Computed values

AM05 predicts that KAg3ZrSe2S2 [Cmm2] (+3% biaxial strain in the (001) plane) has a reciprocal of the direction-averaged inverse hole effective mass of 0.893 m0.
PBEsol predicts that BaNbO$_{6}$SrY [I-4, #82] (remark: doubtful: two programs disagree under PBEsol) has a reciprocal of the direction-averaged inverse hole effective mass of 3.568 m0.
mTASK gives Ag$_{2}$GeO$_{4}$Pb [I222, #23] (at 4 GPa) a reciprocal of the direction-averaged inverse hole effective mass of 0.898 m0.
TASK predicts that HgMgSe$_{5}$Zn$_{3}$ [Imm2, #44] has a reciprocal of the direction-averaged inverse hole effective mass of 0.450 m0.